Simulation summary

crystal	symmetry	case	theory	magnetic moment per atom [μB/atom]
Nb2Fe3Ni	R-3m, No. 166	parallel spin alignment	AM05	0.45
MoAu4	C2/m, No. 12	(010) plane strained biaxially by +2%, remaining dimensions unchanged	DFT-r2SCAN	0.00
Cr2ZrS4	C2/m, No. 12	↑↓↑↓ spin stacking of (010) planes	DFT-PBEsol	0.00
Cs4CrSe4	I-42m, No. 121	in the Cs4CrTe4 lattice	MGGAC	0.22
BiCrCl6	C2, No. 5	parallel spin alignment	rVV10	0.38
YTiCl6	Fm-3m, No. 225	-	revTPSS	0.12
CoNi5	P4/mmm	+1% biaxial strain in the (001) plane	DFT-PBEsol	0.79
LiCrSe2	R-3m, No. 166	-	DFT-PBEsol	0.75